Calculations on Ga6PNAs4 [Pmm2] with PBEsol yield a cell volume per atom of 20 Å³/atom.